PET-MAD-S 1.6 (machine-learned potential) predicts that ScP2S4Br (P4/mmm, no. 123) has a lowest optical phonon at the zone centre (negative if imaginary) of -195.0 cm⁻¹.

GGA-PBEsol predicts that Ba2BiSbO6 (R-3, no. 148) ((10-10) in-plane biaxial strain of -0.8%) has a lowest optical phonon at the zone centre (negative if imaginary) of 51.33 cm⁻¹.

RPBE gives Ga3As2Sb (P3m1, no. 156) a lowest optical phonon at the zone centre (negative if imaginary) of 49.33 cm⁻¹.

PET-OMat-S (machine-learned potential) gives ZrSn3Se8 (R-3m, no. 166) a lowest optical phonon at the zone centre (negative if imaginary) of 30.74 cm⁻¹.

MACE-MPA-0+D3(BJ) (machine-learned potential) gives K2LaAlTe4 (C2/m, no. 12) a lowest optical phonon at the zone centre (negative if imaginary) of 21.04 cm⁻¹.

PBE+D3(BJ)-ATM gives Ba2SnZrO6 (P4/mmm, no. 123) a lowest optical phonon at the zone centre (negative if imaginary) of 83.26 cm⁻¹.

MACE-MPA-0 (machine-learned potential) gives SrCaNb2O6 (P4/mmm, no. 123) a lowest optical phonon at the zone centre (negative if imaginary) of -157.7 cm⁻¹.

SevenNet-l3i5 (machine-learned potential) gives Al2NP (P3m1, no. 156) ((0001) in-plane biaxial strain of -1%) a lowest optical phonon at the zone centre (negative if imaginary) of 141.5 cm⁻¹.

GGA-PBE predicts that a sheet of CaCdCl4 has a lowest optical phonon at the zone centre (negative if imaginary) of 53.84 cm⁻¹.

PET-OMAD-S+D3(BJ) (machine-learned potential) predicts that Sr3CaSe4 (Cmmm) (-2.4% biaxial strain in the (001) plane) has a lowest optical phonon at the zone centre (negative if imaginary) of 59.55 cm⁻¹.

PET-OMat-S (machine-learned potential) predicts that W2VSi6 (C2/m, no. 12) has a lowest optical phonon at the zone centre (negative if imaginary) of 125.3 cm⁻¹.

r²SCAN gives GeSi5N8 (I-4) (+4.5% biaxial strain in the (100) plane) a lowest optical phonon at the zone centre (negative if imaginary) of 225.6 cm⁻¹, a mean electronic relative permittivity of 4.699 and a long-wavelength refractive index (mean over directions) of 2.168.

PET-OMat-S (machine-learned potential) gives Sc2FeAlO6 (Fm-3m) a lowest optical phonon at the zone centre (negative if imaginary) of -383.3 cm⁻¹.

r2SCAN+D3(BJ) predicts that rutile MgF2 ((001) plane strained biaxially by -3.6%, remaining dimensions unchanged) has a lowest optical phonon at the zone centre (negative if imaginary) of -43.89 cm⁻¹, a mean electronic relative permittivity of 1.974, a long-wavelength refractive index (mean over directions) of 1.405 and a birefringence (extraordinary less ordinary index) of 0.014. When unstrained MgF2 (P42/mnm) is measured, the size of the birefringence is 0.012 (single crystal, at 589.3 nm). When unstrained MgF2 (rutile, P42/mnm) is measured, the electronic permittivity is 1.9. When unstrained MgF2 (tetragonal, P42/mnm) is measured, the refractive index is 1.38 (anisotropic).

GGA-PBEsol predicts that AlN (F-43m, no. 216) ((111) plane strained biaxially by +2%, remaining dimensions unchanged) has a lowest optical phonon at the zone centre (negative if imaginary) of 609.0 cm⁻¹.

GGA-PBEsol predicts that RhAl3 (R-3m) has a lowest optical phonon at the zone centre (negative if imaginary) of 111.8 cm⁻¹.

PET-MAD-S 1.6 (machine-learned potential) gives La2AlAs3 (P-6m2, no. 187) a lowest optical phonon at the zone centre (negative if imaginary) of -37.03 cm⁻¹.

MACE-MPA-0 (machine-learned potential) gives In2ScAlO6 (P-6m2) a lowest optical phonon at the zone centre (negative if imaginary) of 80.73 cm⁻¹.

PET-OMat-S (machine-learned potential) predicts that In4AlSb5 (Cm) has a lowest optical phonon at the zone centre (negative if imaginary) of 33.35 cm⁻¹.

SevenNet-l3i5 (machine-learned potential) predicts that B2 TaMo ((111) in-plane biaxial strain of +1.5%) has a lowest optical phonon at the zone centre (negative if imaginary) of 147.4 cm⁻¹.

PET-OMat-S (machine-learned potential) gives CrVAs2 (P-3m1, no. 164) a lowest optical phonon at the zone centre (negative if imaginary) of 178.3 cm⁻¹.

PET-OMat-S (machine-learned potential) gives half-Heusler YNiBi a lowest optical phonon at the zone centre (negative if imaginary) of 143.0 cm⁻¹.

GFN1-xTB (tight binding) gives c-BAs (sheared by +2.25% between the [001] and [110] axes) a lowest optical phonon at the zone centre (negative if imaginary) of 692.4 cm⁻¹.

GGA-PBEsol predicts that ReO3-type AlF3 (+1.5% uniaxial deformation along [001]) has a lowest optical phonon at the zone centre (negative if imaginary) of 206.4 cm⁻¹, a mean electronic relative permittivity of 1.915, a long-wavelength refractive index (mean over directions) of 1.384 and a birefringence (extraordinary less ordinary index) of 0.004. Experiment gives unstrained AlF3 (triclinic) a refractive index of 1.38 (at 589 nm).

GGA-PBEsol predicts that Ga7P4As3 (R3) (+0.5% biaxial strain in the (0001) plane) has a lowest optical phonon at the zone centre (negative if imaginary) of 85.51 cm⁻¹.

revPBE+D3(BJ) predicts that InTe (C2/m, no. 12) (remark: doubtful: it relaxed to a cell whose proportions differ from the given one's by over 8%) has a lowest optical phonon at the zone centre (negative if imaginary) of 33.49 cm⁻¹.

GFN1-xTB (tight binding) gives InGaPAs (P3m1, no. 156) (under 2 GPa) a lowest optical phonon at the zone centre (negative if imaginary) of 32.11 cm⁻¹.

PET-OMAD-S (machine-learned potential) gives Mg4NPCl2 (I-4m2) a lowest optical phonon at the zone centre (negative if imaginary) of -158.3 cm⁻¹.

GGA-PBEsol predicts that HfMoN2 (P-6m2, no. 187) ((0001) in-plane biaxial strain of +1%) has a lowest optical phonon at the zone centre (negative if imaginary) of 79.94 cm⁻¹.

rev-vdW-DF2 predicts that 2H-MoTe2 (P6_3/mmc, no. 194) ((0001) in-plane biaxial strain of +2%) has a lowest optical phonon at the zone centre (negative if imaginary) of 25.53 cm⁻¹.

r²SCAN gives ZrCuSi2 (P4/nmm) a lowest optical phonon at the zone centre (negative if imaginary) of 142.3 cm⁻¹.

DFT-LDA gives zinc-blende CdTe (F-43m) (+4.5% shear strain between [110] and [001]) a lowest optical phonon at the zone centre (negative if imaginary) of 149.8 cm⁻¹.